Simulation summary

| Compound | Symmetry | Theory | Cell volume per atom [Å³ per atom] |
|---|---|---|---|
| ZrGe | Fm-3m | PBEsol | 19.8 |
| CuFe2IO6 | R3 | r2SCAN | 11.4 |